{"compound": "C₁₇H₁₇ClN₂O₂", "space_group": "Pc", "method": "r²SCAN+rVV10 shifted to the HSE06 gap", "refractive index along the b axis at 589 nm": 1.59, "refractive index at 589 nm normal to the ab plane": 1.87, "n (E ∥ a, λ = 589 nm)": 2.52}
{"compound": "Fe₄DyBaO₇", "space_group": "P1", "method": "r²SCAN+U shifted to the HSE06 gap", "RI at 589 nm (31° from the c axis)": 2.14, "refractive index at 589 nm for light polarized at 50° to b": 2.15, "n (E ∥ a, λ = 589 nm)": 2.50}
{"compound": "Ca₂SrP₂", "space_group": "P3̄m1", "method": "r²SCAN+rVV10 shifted to the HSE06 gap", "RI at 589 nm (polarization ⊥ c)": 2.72, "refractive index at 589 nm for light polarized along c": 2.77}
{"compound": "FeH₂C₈O₈F₁₂", "space_group": "P1̄", "method": "r²SCAN+U+rVV10 shifted to the HSE06 gap", "refractive index at 589 nm for light polarized at 12° to b": 1.47, "real part of the refractive index at 589 nm with the electric field 37° off the a axis": 1.52, "RI at 589 nm (37° from the c axis)": 1.56}
{"compound": "SrMn₃O₁₃P₃", "space_group": "P2₁/m", "method": "r²SCAN+U shifted to the HSE06 gap", "real part of the refractive index at 589 nm with the electric field 22° off the a axis": 1.78, "RI at 589 nm (29° from the c axis)": 2.01, "refractive index along the b axis at 589 nm": 2.01}
{"compound": "Tl₂Na₃I₅", "space_group": "R3̄m", "method": "r²SCAN+rVV10 shifted to the HSE06 gap", "RI at 589 nm (polarization ⊥ c)": 2.15, "refractive index at 589 nm for light polarized along c": 2.24}
{"compound": "Fe₄TiSi₃", "space_group": "P4/mmm", "method": "r²SCAN shifted to the HSE06 gap", "RI at 589 nm (polarization ⊥ c)": 4.49, "refractive index at 589 nm for light polarized along c": 5.94}
{"compound": "Be₂NdLiH₈", "space_group": "P3̄", "method": "r²SCAN shifted to the HSE06 gap", "RI at 589 nm (polarization ⊥ c)": 2.06, "refractive index at 589 nm for light polarized along c": 2.02}
{"compound": "Sr₄N₂Te", "space_group": "Cmcm", "method": "r²SCAN+rVV10 shifted to the HSE06 gap", "n (E ∥ a, λ = 589 nm)": 2.59, "refractive index along the b axis at 589 nm": 2.86, "refractive index at 589 nm for light polarized along c": 3.05}
{"compound": "CaCo3Si4O12", "space_group": "P1", "method": "r²SCAN+U shifted to the HSE06 gap", "real part of the refractive index at 589 nm with the electric field 45° off the a axis": 1.74, "refractive index at 589 nm for light polarized at 45° to b": 1.75, "index of refraction at 589 nm along another principal axis inclined at 45° to a": 1.78}
{"compound": "MoCaSbO₆", "space_group": "C2/c", "method": "r²SCAN+U shifted to the HSE06 gap", "RI at 589 nm (18° from the c axis)": 2.02, "real part of the refractive index at 589 nm with the electric field 19° off the a axis": 2.27, "refractive index along the b axis at 589 nm": 2.32}
{"compound": "MgAuO2", "space_group": "P-1", "method": "r²SCAN shifted to the HSE06 gap", "real part of the refractive index at 589 nm with the electric field 35° off the a axis": 2.19, "refractive index at 589 nm for light polarized at 33° to b": 2.55, "RI at 589 nm (33° from the c axis)": 2.78}
{"compound": "Mn₂CuCs₃Cl₉", "space_group": "C2/m", "method": "r²SCAN+U+rVV10 shifted to the HSE06 gap", "RI at 589 nm (15° from the c axis)": 1.86, "real part of the refractive index at 589 nm with the electric field 12° off the a axis": 2.27, "refractive index along the b axis at 589 nm": 3.36}
{"compound": "NaZnCl3", "space_group": "C2/c", "method": "r²SCAN+rVV10 shifted to the HSE06 gap", "RI at 589 nm (3° from the c axis)": 1.66, "refractive index along the b axis at 589 nm": 1.67, "refractive index at 589 nm nearly normal to the bc plane": 1.67}
{"compound": "PuRbTe₂", "space_group": "P6₃/mmc", "method": "r²SCAN+rVV10 shifted to the HSE06 gap", "RI at 589 nm (polarization ⊥ c)": 2.96, "refractive index at 589 nm for light polarized along c": 2.38}
{"compound": "NaTmGeO4", "space_group": "Pnma", "method": "r²SCAN shifted to the HSE06 gap", "n (E ∥ a, λ = 589 nm)": 1.75, "refractive index along the b axis at 589 nm": 1.73, "refractive index at 589 nm for light polarized along c": 1.74}
{"compound": "In₃Na₂RbBr₆", "space_group": "C2/m", "method": "r²SCAN+rVV10 shifted to the HSE06 gap", "real part of the refractive index at 589 nm with the electric field 39° off the a axis": 2.08, "refractive index along the b axis at 589 nm": 2.09, "RI at 589 nm (27° from the c axis)": 2.12}
{"compound": "MnKAs", "space_group": "P4/nmm", "method": "r²SCAN+rVV10 shifted to the HSE06 gap", "RI at 589 nm (polarization ⊥ c)": 3.41, "refractive index at 589 nm for light polarized along c": 2.96}
{"compound": "AmBiSr₂O₆", "space_group": "P2₁/c", "method": "r²SCAN shifted to the HSE06 gap", "refractive index along the b axis at 589 nm": 2.61, "RI at 589 nm (7° from the c axis)": 2.49, "refractive index at 589 nm nearly normal to the bc plane": 3.91}
{"compound": "C₄H₁₆Cd₂O₁₅S", "space_group": "C2/c", "method": "r²SCAN+rVV10 shifted to the HSE06 gap", "real part of the refractive index at 589 nm with the electric field 16° off the a axis": 1.52, "RI at 589 nm (33° from the c axis)": 1.58, "refractive index along the b axis at 589 nm": 1.62}
{"compound": "RaMgC₂O₆", "space_group": "R3̄m", "method": "r²SCAN shifted to the HSE06 gap", "RI at 589 nm (polarization ⊥ c)": 1.72, "refractive index at 589 nm for light polarized along c": 1.56}
{"compound": "SnAlAgSe₄", "space_group": "I4̄", "method": "r²SCAN+rVV10 shifted to the HSE06 gap", "RI at 589 nm (polarization ⊥ c)": 3.11, "refractive index at 589 nm for light polarized along c": 2.97}
{"compound": "UTlO₃F", "space_group": "P2₁/m", "method": "r²SCAN shifted to the HSE06 gap+SOC", "RI at 589 nm (56° from the c axis)": 2.10, "refractive index along the b axis at 589 nm": 2.13, "real part of the refractive index at 589 nm with the electric field 19° off the a axis": 2.23}
{"compound": "Bi₂AgCeLi₂", "space_group": "P3̄m1", "method": "r²SCAN shifted to the HSE06 gap", "RI at 589 nm (polarization ⊥ c)": 3.67, "refractive index at 589 nm for light polarized along c": 4.41}
{"compound": "NdLaN₂", "space_group": "R3̄m", "method": "r²SCAN shifted to the HSE06 gap", "RI at 589 nm (polarization ⊥ c)": 2.65, "refractive index at 589 nm for light polarized along c": 2.66}
{"compound": "FePaTcO6", "space_group": "P-31c", "method": "r²SCAN+U shifted to the HSE06 gap", "RI at 589 nm (polarization ⊥ c)": 2.88, "refractive index at 589 nm for light polarized along c": 2.68}
{"compound": "SrZrO3", "space_group": "Imma", "method": "r²SCAN shifted to the HSE06 gap", "n (E ∥ a, λ = 589 nm)": 2.01, "refractive index along the b axis at 589 nm": 2.02, "refractive index at 589 nm for light polarized along c": 2.03}
{"compound": "C₁₆H₂₈Cl₂N₄NiO₈", "space_group": "P1̄", "method": "r²SCAN+rVV10 shifted to the HSE06 gap", "real part of the refractive index at 589 nm with the electric field 33° off the a axis": 1.54, "refractive index at 589 nm for light polarized at 37° to b": 1.65, "RI at 589 nm (45° from the c axis)": 1.70}
{"compound": "NH₄VO₂(SO₄)·3H₂O", "space_group": "P2₁", "method": "r²SCAN+rVV10 shifted to the HSE06 gap", "real part of the refractive index at 589 nm with the electric field 3° off the a axis": 1.66, "refractive index along the b axis at 589 nm": 1.69, "refractive index at 589 nm for light polarized nearly perpendicular to the ab plane": 1.79}
{"compound": "GaKH₄", "space_group": "P4₂/nmc", "method": "r²SCAN shifted to the HSE06 gap", "RI at 589 nm (polarization ⊥ c)": 1.66, "refractive index at 589 nm for light polarized along c": 1.65}
{"compound": "C₈H₂₀Cl₄N₂Pb", "space_group": "P2₁/c", "method": "r²SCAN+rVV10 shifted to the HSE06 gap", "refractive index at 589 nm nearly normal to the bc plane": 1.75, "refractive index along the b axis at 589 nm": 1.78, "RI at 589 nm (8° from the c axis)": 1.79}
{"compound": "C32H22F10N2O6", "space_group": "P-1", "method": "r²SCAN+rVV10 shifted to the HSE06 gap", "real part of the refractive index at 589 nm with the electric field 19° off the a axis": 1.48, "RI at 589 nm (32° from the c axis)": 1.89, "refractive index at 589 nm for light polarized at 39° to b": 2.00}